DFT results

* (11-20) In2GaP2As surface (P3m1), thickness t = 8.2 Å: LDA theoretical lowest direct bandgap 1.302 eV
* (100) ZrSiS surface (P4/nmm), thickness t = 8.8 Å: GGA-PBEsol electron work function 4.52 eV
* (110) CsCl-type CoAl surface, thickness t = 6.0 Å: GGA-PBEsol electron work function 4.92 eV
* GdScO3 (gadolinium scandium oxide) (Pnma), (001) slab, thickness t = 5.4 Å: r²SCAN max. atomic spin moment ms 6.868 μ_B
* TaNbTe4Se4 (P2): r²SCAN N(E) within ~0.4 eV of EF 0.281 states/eV per atom, energy of mixing ΔE_mix (reference states: TaNbTe8 and TaNbSe8, both in space group P422) -5.581 meV atom⁻¹
* HgInGaTe4 (I-4), Cd substituting for In, 1 in 5: GGA-PBE energy of substitution 0.58 eV
* Zn2GaAl3O8 (zinc gallium aluminum oxide) (R-3m), indium-on-zinc substitution (In_Zn), on 1 of 4 sublattice sites: PBE+D3(BJ) (remark: doubtful) total magnetic moment per cell 0.119 μ_B, max. atomic spin moment ms 0.093 μ_B
* 1T-Sc2CCl2: LDA average volume per atom 16.9 Å^3/atom
* (110) L10 MnGa surface (P4/mmm), thickness t = 11.3 Å: GGA-PBE net spin moment 1.31 μ_B/atom
* V3B2 (P4/mbm), (100) surface, 11.4 Å film: GGA-PBEsol specific surface energy 4.30 J m⁻²
* TiS3, sheet: GGA-PBEsol CBM depth below vacuum 5.17 eV
* Ge5Si (R3), neutral germanium vacancy (V_Ge) (site 6 of 6), 24-atom supercell, Ge-rich conditions: GGA-PBE (remark: doubtful) E_form 2.30 eV
* GeSi3 (R3m): PET-OMat-S (machine-learned potential) average volume per atom 21.1 Å^3/atom
* Ba2SrZr2SnO9 (Cmmm), fluorine-on-oxygen substitution (F_O) (site 2 of 4), on 1 of 18 sublattice sites: SevenNet-0 (machine-learned potential) energy of substitution -0.18 eV
* Hg6SeTe5 (Cm), (010) surface, 13.7 Å film: PBE+D3 ionization energy 4.76 eV
* Sc3AlN4 (scandium aluminum nitride) (C2/m), neutral antisite scandium on the aluminum sublattice (Sc_Al), 32-atom cell, μi = μi(pure element): MACE-MPA-0 (machine-learned potential) E_form -1.65 eV